GdSb17As6S36 (P1, #1) was studied in r2SCAN+rVV10 (remark: the magnetic order is undecided), where its largest atomic magnetic moment equals 6.98 Bohr magnetons, its magnetization equals 0.06 T and its magnetic energy difference ΔE = E_other − E_FM (lowest-energy other order) equals 0.0 meV per magnetic atom.
Ti2GaN (Cmcm, #63) was studied in revTPSS, where its heat of formation equals -1.2 eV per atom.
Within G0W0@r2SCAN, Tl8Al4Si2Te3Se11 (P1, #1) is found to have a calculated E_g (G0W0) of 1.62 eV.
Within r2SCAN+rVV10, LiGe10MoTe8Se4 (Cm, #8) is found to have a heat of formation of -0.2 eV per atom.
The (011) surface of CoGaAl2O6 (P2/c) (no spin) was studied in r2SCAN, where its surface energy equals 1.8 J/m2.
Sr19Ga2Sn19O40 (C2, #5) was studied in HSE06+D3, where its net magnetic moment μ equals 0.0 μB per atom.
Sc6Nb21C26 (Fm-3m) was studied in r2SCAN, where its density ρ equals 6.83 g/cm^3, its energy relative to the most stable decomposition products equals 16 meV/atom, its atomisation energy per atom equals 7.45 eV per atom and its total DOS at the Fermi energy equals 0.32 per eV per atom.
Within r2SCAN, Pt2HgGa (P4/mmm, #123) is found to have a heat of formation of -0.4 eV per atom.
Interstitial Ag in ZrSiO4 (I41/amd) was studied in the study of a defect (r2SCAN, against HSE06's band edges), where its ΔH_f of the defect at E_F = E_VBM + E_g/2 in its most favorable growth limit equals 4.99 eV and its E_f(Ag_i) at E_F = E_VBM + E_g/2 with μ_Ag at its elemental value equals 4.99 eV.
A (112) slab of Sr8Sb5Br (I-4, #82) was studied in r2SCAN+rVV10 (remark: may be polar), where its surface energy equals 0.7 J/m2.
NiPdTe2Se2 (Pm, #6) was studied in r2SCAN+rVV10, where its net magnetic moment μ equals 0.0 μB per atom.
Within r2SCAN+U, CuNiO2 (I4_1/amd, #141) is found to have a largest atomic magnetic moment of 1.65 Bohr magnetons, a magnetization of 0.00 T and a magnetic energy difference ΔE = E_other − E_FM (lowest-energy other order) of -86 meV per magnetic atom.
Ti7C6 (R-3m) was studied in r2SCAN, where its cell volume per atom equals 11 Å3/atom.
Within r2SCAN+rVV10, against HSE06's band edges, a H interstitial defect in AgHgTeI (P2_12_12_1, #19) is found to have a donor energy level below the bottom of the conduction band of 0.92 eV, an acceptor ionization energy of 1.11 eV and a trap depth of the deepest defect level, relative to the nearest band edge of 0.92 eV.
A neutral O vacancy in Na3Sc2V3O12 (Ia-3d, #230) was studied in r2SCAN, where its ΔM_tot per vacancy equals 0.00 Bohr magnetons.
MnSnO4 (Cmmm, #65) was studied in HSE06, where its cell volume per atom equals 11 Å3/atom.